Simulation summary

crystal  space group  functional  theoretical widest gap in the density of states around EF [eV]  theoretical gap between the highest occupied and lowest unoccupied levels [eV]
orthorhombic GaAlPSb  No. 25  GGA-PBEsol  0.219  0.219
GeBi2Sb2Te7  P3m1  vdW-DF2  0.324  0.324